DFT results

Within r2SCAN meta-GGA, K2NiO2 (space group I4/mmm, #139) (-3% biaxial strain parallel to (001)) (remark: without LO-TO splitting) is found to have a highest zone-center phonon of 834 cm-1.